First-principles data

| Formula | Symmetry | Case | Functional | Remark | Ballistic conductance at E − E_F = -0.2 eV [G₀] | Ballistic conductance at E − E_F = -0.1 eV [G₀] | Ballistic conductance at E − E_F = +0.1 eV [G₀] | Ballistic conductance at E − E_F = +0.2 eV [G₀] |
|---|---|---|---|---|---|---|---|---|
| NiAl | Pm-3m | free-standing 0.94 nm diameter [110] nanowire, 24 atoms per repeat, as Al12Ni12, 300 K, current along the wire | r²SCAN | not checked against measurements | 7.58 | 7.16 | 9.13 | 7.99 |